First-principles data

With DD-PBE0, we obtain for interstitial H in amorphous In-Ga oxide (In:Ga = 3:1) (180-atom sample no. 1, Fermi level at the conduction band minimum, against ½H2) (remark: a learned potential made the glass; not checked against measurements; includes a lasting rearrangement of the glass) a most-stable-site formation energy (charge -1, OH plus two adjacent trapped electrons) of -0.55 eV.